* am-InGaZnO4, Ga atom (neighbours O at 1.82, 1.85, 1.85 and 1.88 Å; nearest metal Zn at 2.82 Å), defect-free, quenched sample 6: r2SCAN ΔSCF (remark: not checked against measurements; a learned potential made the glass) Ga 2p core-level shift (CLS) from the mean Ga binding energy in the pristine film 0.21 eV